First-principles data

At the DFT (r2SCAN) level, TiTaGe2 (Amm2) shows a density of states within about 0.2 eV of the Fermi energy of 0.420 states/eV per atom and a mean Fermi velocity ⟨v_F⟩ of 6.476 10⁵ m/s.

According to DFT-PBE, a sheet of tetragonal Fe2SSe (P4mm) (thickness of 5 layers) (remark: doubtful) has a density of states within about 0.2 eV of the Fermi energy of 0.629 states/eV per atom.

According to RPBE, a (100)-oriented surface of orthorhombic Ni2GeSi (Pmn21) (6.8-Å-thick slab) has a density of states within about 0.2 eV of the Fermi energy of 0.456 states/eV per atom.

At the r2SCAN+rVV10 level, a (110)-oriented surface of tetragonal LiSc (P4/mmm) (12.5-Å-thick slab) shows a density of states within about 0.2 eV of the Fermi energy of 1.216 states/eV per atom.